Calculated properties

## CaCuAl (Pbcm)
r2SCAN meta-GGA results
calculated band gap: 0.00 eV

## Rb₂HfBr₂Cl₄ (I4/mmm)
HSE06 hybrid DFT results
calculated band gap: 4.80 eV